Calculated properties

According to DFT (PBEsol), Mg2Rh3Sb (space group R-3m) has a shear modulus of 59 GPa and an elastic modulus of 155 GPa.